Calculated properties

crystal  symmetry  system  method  theoretical band gap [eV]  measured
ordered Mg0.5Zn0.5O  Pmmn  at 12 GPa  HSE  4.6  Mg0.5Zn0.5O (alloy): band gap = 4.5 eV (film, metastable solid solution)
ScAlCO  R-3m  -  RS-DDH  1.2  -
CdAl2Te4  P-42m  on the lattice of ZnAl2Te4  HSE  2.2  -
ordered GeAs0.5P0.5  I41md  -  r²SCAN  0.0  -
K3Na6AsP2  Immm  -  HSEsol  1.5  -
Cs2PbZn2S4  C2/m  -  HSE  2.3  -
TlKF2  R-3m  -  GGA-PBEsol  3.4  -
ZnIn3AsSe4  P1  -  HISS  2.1  -